{"compound": "ReNbS4", "system": "freestanding sheet, +4.8% biaxial strain in its plane", "method": "GGA-PBEsol", "average nearest-neighbour interatomic distance [Å]": 2.420, "vertical distance between the top and bottom atoms [Å]": 3.086, "minimum first-shell distance around Re [Å]": 2.403, "maximum distance from Re to its first-shell neighbors [Å]": 2.419}
{"compound": "InNbSr2O6", "space_group": "Fm-3m, #225", "method": "r²SCAN", "computed Eg (direct) [eV]": 4.125}
{"compound": "Al6Cu3Pt", "space_group": "Pm, #6", "system": "-1% uniaxial strain along [001]", "method": "GGA-PBEsol", "cell volume per atom [Å^3/atom]": 14.9}
{"compound": "TiPtSe2Te2", "space_group": "P3m1", "system": "-0.75% biaxial strain in the (0001) plane", "method": "PBE+D3(BJ)", "strain-induced change in total energy [meV per atom]": 1.058, "mean in-plane normal stress in the tension-positive convention [GPa]": -0.996}
{"compound": "NbTiGe2", "space_group": "Cmmm, #65", "method": "r²SCAN", "unit-cell edge length a [Å]": 3.648, "unit-cell edge length b [Å]": 4.744, "cell length c [Å]": 7.583, "mass density [g/cm³]": 7.240, "average nearest-neighbour interatomic distance [Å]": 2.613, "minimum first-shell distance around Ti [Å]": 2.594}
{"compound": "Ti4GeC3", "space_group": "P-43m, #215", "method": "MACE-MPA-0 (machine-learned potential)", "cell volume per atom [Å^3/atom]": 15.2}
{"compound": "ZrAl2SrO6", "space_group": "Imm2, #44", "system": "at 1.5 GPa", "method": "PBE0@PBE", "computed band gap Eg [eV]": 6.19}
{"compound": "Mo2Ta3Zr3Si4", "space_group": "Amm2, #38", "method": "GGA-PBEsol", "cell volume per atom [Å^3/atom]": 16.4}
{"compound": "ordered Hg0.75Zn0.25Te", "space_group": "P-4m2, #115", "system": "-1.2% biaxial strain in the (001) plane", "method": "PET-OMAD-S (machine-learned potential)", "lowest optical phonon frequency at Γ (imaginary shown as negative) [cm-1]": 12.16}
{"compound": "Ag7CuNi4Sn4", "space_group": "Pm", "system": "+2% biaxial strain in the (010) plane", "method": "LDA", "density of states within about 0.4 eV of the Fermi energy [states/eV per atom]": 0.456}
{"compound": "Fe5Co3", "space_group": "Im-3m", "method": "GGA-PBE", "unit-cell edge length a [Å]": 5.705, "mass density [g/cm³]": 8.156, "average nearest-neighbour interatomic distance [Å]": 2.470}
{"compound": "TiZrBa2O6", "space_group": "P4/mmm, #123", "system": "+2% biaxial strain in the (110) plane", "method": "GGA-PBE", "computed Eg (direct) [eV]": 1.856}